Calculated properties

When MoF6 on rutile TiO2(110) with a chlorinated surface of 2.6 terminal and 2.6 bridging Cl per nm² (intact molecule, surface coverage 0.87 nm^-2) is calculated with RPBE-D3//r2SCAN+rVV10 (remark: not checked against measurements; depends on the slab's thickness), the adsorbate binding energy Eb (more negative = stronger binding) is -0.57 eV.

We ran rev-vdW-DF2 on SiHF3 on the mixed silicon/titanium-terminated Ti5Si3 (0001) surface (remark: this method missed its lab check; the program warned about an electronic state) and found that its adsorption energy ΔE_ads (exothermic negative) is -1.89 eV and its formation energy relative to HF(g), SiH4(g) and H2(g) is -5.80 eV.